CH3NC(CH3)O adsorbed on the Ru(10-11) surface
functional: rev-vdW-DF2
shortest N–Ru bond length between adsorbate and surface: 2.10 Å
shortest C–Ru bond length between adsorbate and surface: 2.32 Å
shortest O–Ru bond length between adsorbate and surface: 2.10 Å
largest C-N bond length inside the adsorbate: 1.47 Å
C-C bond length of the adsorbed species: 1.51 Å
d_C–O of the adsorbed species: 1.36 Å